Computed values

| Crystal | Space group | System | observed | Theory | Remark | Magnetization M [Bohr magnetons per atom] |
|---|---|---|---|---|---|---|
| U₂CoS₅ | C2/c, monoclinic | under biaxial strain of +1.5% in the (001) plane | - | HISS | - | 0.62 |
| Mo₂Re₂S₃Te₅ | P3m1, trigonal | at a pressure of 2 GPa | - | rVV10 | - | 0.02 |
| CrAu₂ | Pnma, orthorhombic | - | - | DFT (PBEsol) | not the ground state | 1.28 |
| HfVO₄ | C2/m, monoclinic | +2.4% biaxial strain in (001), no Poisson relaxation | - | mBEEF | - | 0.17 |
| BaAu2VSe4 | I222 | spins alternating (110) planes | - | DFT (r2SCAN) | - | 0.00 |
| BiGa₂FeO₆ | R3, rhombohedral | cell parameters taken from BiIn₂FeO₆ | - | PBEsol+U | - | 0.50 |
| hexagonal Mn₅Ge₃ | - | - | saturation moment per atom 1.56 μB (D8_8, 0 K) | DFT (r2SCAN) | - | 1.81 |
| IrNiAg₃Pt₂ | Cm, monoclinic | cell parameters taken from IrNiCu₂Ag₃ | - | HSE12 | - | 0.29 |